First-principles data

Within r2SCAN, InNb₁₄Ta (P4/mmm, no. 123) is found to have a plasma energy ħω_p of 5.20 eV, a root-mean-square Fermi velocity of 4.06 ×10⁵ m/s and a product of electrical resistivity ρ and carrier mean free path λ of 8.19 ×10⁻¹⁶ Ω m².
BaZn₅ (Cmcm, no. 63) was studied in r2SCAN, where its elastic constant C11 equals 101 GPa, its elastic constant C12 equals 38.1 GPa, its elastic constant C13 equals 29.4 GPa, its elastic constant C22 equals 94.6 GPa, its elastic constant C23 equals 45.3 GPa and its elastic constant C33 equals 96.7 GPa.
Within r2SCAN+rVV10, Ba₃GeS₅ (Pnma, no. 62) is found to have an occupied S 3p band centre relative to the VBM of -1.91 eV.
Within r2SCAN, Ga₂LuPd (Cmcm, no. 63) is found to have a product of resistivity and electron mean free path along the least favourable axis of 17.2 ×10⁻¹⁶ Ω m².
La2Pd4InGe3 (P-4m2) was studied in r2SCAN, where its EFG V_zz (La) equals 4.79 ×10²¹ V/m², its EFG asymmetry (La) equals 0.69, its abs(C_Q) for La equals 23.9 MHz, its La NQR frequency ν_NQR (highest line) equals 4.85 MHz, its EFG V_zz (In) equals -10.9 ×10²¹ V/m² and its EFG asymmetry (In) equals 0.00.
SrMgZnIn2 (I4mm) was studied in r2SCAN, where its occupation n_3d per Zn atom equals 10, its barycentre of the filled part of the Zn 3d band referenced to the Fermi energy equals -7.40 eV, its occupation n_5s per In atom equals 1.4, its barycentre of the filled part of the In 5s band referenced to the Fermi energy equals -5.29 eV, its occupation n_5p per In atom equals 2.8 and its barycentre of the filled part of the In 5p band referenced to the Fermi energy equals -2.37 eV.
Co₂IrY₆ (C2/m, no. 12) was studied in r2SCAN, where its distance between nearest cobalt atoms equals 2.12 Å, its distance between the nearest yttrium and cobalt atoms equals 2.76 Å and its distance between the nearest yttrium and iridium atoms equals 2.84 Å.
Within r2SCAN, Mg8Pd2Zn (C2/m) is found to have an EFG V_zz (Pd) of 2.15 ×10²¹ V/m², an EFG asymmetry (Pd) of 0.55, an abs(C_Q) for Pd of 34.2 MHz, a Pd NQR frequency ν_NQR (highest line) of 9.76 MHz, an EFG V_zz (Zn) of -2.71 ×10²¹ V/m² and an EFG asymmetry (Zn) of 0.61.
Mg2Ag (Fd-3m) was studied in r2SCAN, where its heat of formation equals -0.16 eV/atom.
Experiment gives BPd3 (Pnma) a density of 10.925 g/cm³ (X-ray). BPd₃ (Pnma, no. 62) was studied in r2SCAN, where its shear modulus μ equals 55.3 GPa, its Young's modulus E equals 151 GPa, its transverse contraction ratio equals 0.37, its mass per unit volume equals 10.8 g cm⁻³, its B equals 190 GPa and its elastic anisotropy index Aᵁ equals 0.53.
121Sb Mössbauer spectroscopy of ordered LaPt₂Sb₁.₅As₀.₅ (P4̄m2, no. 115) was studied in r2SCAN, where its mean isomer shift δ with respect to InSb equals 1.52 mm/s.
Within r2SCAN shifted to the HSE06 gap, InO₆Sr₂V (Fm3̄m, no. 225) is found to have a n(0) of 2.23, a clamped-ion dielectric permittivity ε(∞) of 4.99, a refractive index at a wavelength of 589 nm of 2.36, an Abbe number V_d of 12, a direct absorption onset at α = 1 μm⁻¹ of 3.26 eV and a calculated onset–gap separation (E_onset − E_gap) of 0.16 eV.
Within r2SCAN, Sr2Mg2Ag (C2/c) is found to have an elastic constant C11 of 36.3 GPa, an elastic constant C12 of 20.7 GPa, an elastic constant C13 of 20.1 GPa, an elastic constant C22 of 39.7 GPa, an elastic constant C23 of 18.8 GPa and an elastic constant C33 of 42.8 GPa.
Within r2SCAN, Al₃HfNi₄ (P4/mmm, no. 123) is found to have a V/N of 12.9 Å^3/atom.
C14H12N4O2S (P-1) was studied in r2SCAN+rVV10, where its distance between the nearest hydrogen and oxygen atoms equals 0.99 Å, its distance between the nearest hydrogen and nitrogen atoms equals 1.03 Å, its distance between the nearest carbon and hydrogen atoms equals 1.08 Å, its distance between the nearest carbon and oxygen atoms equals 1.24 Å, its distance between the nearest carbon and nitrogen atoms equals 1.30 Å and its distance between nearest nitrogen atoms equals 1.36 Å.
IrRh₄Zn₅ (P4/mmm, no. 123) was studied in r2SCAN, where its hyperbolic spectral bandwidth Δ(ħω) equals 0.00 eV and its mean imaginary part of the interband dielectric function from 800 to 2500 nm equals 13.
Within r2SCAN, NiSrZn₂ (Cmcm, no. 63) is found to have an absorptive part of the interband relative permittivity at 3 eV of 7.4 and an absorptive part of the interband relative permittivity at 5 eV of 3.5.
Within r2SCAN, Pd7GaGe2 (I4/mmm) is found to have an occupation n_4s per Ge atom of 1.4, a barycentre of the filled part of the Ge 4s band referenced to the Fermi energy of -9.66 eV, an occupation n_4p per Ge atom of 2.7 and a barycentre of the filled part of the Ge 4p band referenced to the Fermi energy of -4.35 eV.
Within r2SCAN, Bi₃Li₂S₆Tl (C2/m, no. 12) is found to have a band gap E_g neglecting spin-orbit coupling (r2SCAN) of 0.64 eV.
ordered AlSb₀.₇₅As₀.₂₅ (P4̄3m, no. 215) was studied in GW (G₀W₀@r2SCAN), where its calculated E_g (direct) equals 1.83 eV, its renormalisation factor Z at the valence-band maximum equals 0.78, its quasiparticle weight at the conduction band minimum equals 0.79, its calculated band gap with SOC equals 1.52 eV and its calculated SOC-corrected minimum direct gap equals 1.64 eV.
C₂₄H₂₂N₄O₆ (P1̄, no. 2) was studied in r2SCAN+rVV10, where its energy above the ground-state hull equals 239 meV per atom, its E_coh per atom equals 5.07 eV/atom and its mass per unit volume equals 1.53 g cm⁻³.
Tl5TaSe6 (C2/m) was studied in r2SCAN+rVV10, where its EFG V_zz (Ta) equals 5.61 ×10²¹ V/m², its EFG asymmetry (Ta) equals 0.40, its abs(C_Q) for Ta equals 430 MHz and its Ta NQR frequency ν_NQR (highest line) equals 90.6 MHz.
Within r2SCAN, Hf₆MoSb₂ (P6̄2m, no. 189) is found to have a mean imaginary part of the interband dielectric function from 800 to 2500 nm of 44.
As₂BaFeO₈ (C2, no. 5) was studied in r2SCAN+U, where its EFG V_zz (Ba) equals 11.0 ×10²¹ V/m², its EFG asymmetry (Ba) equals 0.71, its abs(C_Q) for Ba equals 62.8 MHz, its Ba NQR frequency ν_NQR (highest line) equals 34.0 MHz, its EFG V_zz (Fe) equals -5.32 ×10²¹ V/m² and its EFG asymmetry (Fe) equals 0.84.
Within r2SCAN, BSb₂Zr₆ (P6̄2m, no. 189) is found to have a bare Drude plasma energy of 2.12 eV, a smallest principal value of unscreened ħω_p of 1.16 eV, a lowest bulk plasmon energy of 17.18 eV, an α_s (opaque sample) of 46 %, a T_lum (film thickness 10 nm) of 27 % and a hyperbolic spectral bandwidth Δ(ħω) of 0.00 eV.
Ba₂GeSe₅Sn (Cmc2₁, no. 36) was studied in r2SCAN+rVV10, where its V/N equals 29.6 Å^3/atom.
Within r2SCAN, Ca₂Cu₃P₄ (Ibam, no. 72) is found to have an EFG V_zz (Ca) of -0.22 ×10²¹ V/m², an EFG asymmetry (Ca) of 0.74, an abs(C_Q) for Ca of 0.215 MHz, a Ca NQR frequency ν_NQR (highest line) of 0.043 MHz, an EFG V_zz (P) of 8.13 ×10²¹ V/m² and an EFG asymmetry (P) of 0.22.
CaCuGa₆ (P4/mmm, no. 123) was studied in r2SCAN, where its N(E_F) equals 0.22 per eV per atom.
Within r2SCAN+rVV10, ErSCl (Pmmn) is found to have an EFG V_zz (S) of 0.92 ×10²¹ V/m², an EFG asymmetry (S) of 0.86, an abs(C_Q) for S of 1.54 MHz, a S NQR frequency ν_NQR (highest line) of 0.859 MHz, an EFG V_zz (Cl) of -3.77 ×10²¹ V/m² and an EFG asymmetry (Cl) of 0.63.
Within r2SCAN, VW2Pt8 (C2/m) is found to have a heat of formation of -0.34 eV/atom.
Cr₂FeV (F4̄3m, no. 216) was studied in r2SCAN, where its plasma energy ħω_p equals 3.50 eV, its root-mean-square Fermi velocity equals 3.69 ×10⁵ m/s, its product of electrical resistivity ρ and carrier mean free path λ equals 15.4 ×10⁻¹⁶ Ω m² and its degree of spin polarization of the current equals 67 %.
IrLa₃Mg₃Pd₂ (P6̄2m, no. 189) was studied in r2SCAN, where its plasma energy ħω_p equals 2.96 eV, its root-mean-square Fermi velocity equals 3.43 ×10⁵ m/s, its product of electrical resistivity ρ and carrier mean free path λ equals 20.7 ×10⁻¹⁶ Ω m², its ω_p,min equals 2.67 eV, its Drude plasma energy (maximum over directions) equals 3.46 eV and its electrical resistivity times electron mean free path (ρ·λ) for transport along the best axis equals 14.8 ×10⁻¹⁶ Ω m².